First-principles data

crystal	space group	system	method	remark	ionization potential [eV]
ZnCu₂SiSSe₃(010) surface	Cm	11.5 Å thick film	PBEsol	-	5.36
AlCaSiN₃(100) surface	P2₁	4.9 Å thick film	LDA	-	3.60
In₂S₃	Cm	atomically thin sheet, 3-layer slab	mTASK	doubtful	6.56
Hf3S4Se2	P31m	sheet, 3 layers	rVV10	-	6.12
Be₂MgTe₃(010) surface	Cc	6.3 Å thick film	r2SCAN	-	5.53
Cs2PdTeO6	P-3m1	(11-20) surface, 6.4 Å film	vdW-DF2	-	5.95
Cs₃ClBr₂(10-10) surface	P-3m1	4.3 Å thick film	HSE06	-	5.72
CaRb₂Br₄(100) surface	C2/m	12.2 Å thick film	HISS	-	7.10